compound; symmetry; theory; remark; result
In3B2P3As2; Imm2; r2SCAN meta-GGA; doubtful: the gap is so narrow that the bands may be inverted; directional harmonic mean hole mass ⟨1/m_h*⟩⁻¹ 0.127 mₑ
ordered Ta0.6Nb0.4; R-3m; PET-OMat-S (machine-learned potential); -; "C44 30.41 GPa; Poisson's ratio (Hill) 0.433; longitudinal wave speed c_L in a polycrystal 3.995 km/s; transverse acoustic velocity v_T in polycrystalline form 1.369 km/s; Debye temperature from elastic constants 176.0 K"